DFT results

Calculations on Cu₂GeO₅ (No. 2) with r2SCAN+rVV10 yield a magnetization M of 0.0 μ_B/atom.